Cd3HgTe4 (#215) was studied in HSE (remark: doubtful: it includes the strain energy of another functional's geometry), where its E_mix (ref. HgTe and CdTe, both F-43m) equals 3.852 meV per atom. Within revTPSS, CdHgTe2 (#115) is found to have an E_mix (ref. HgTe and CdTe, both F-43m) of 4.894 meV per atom.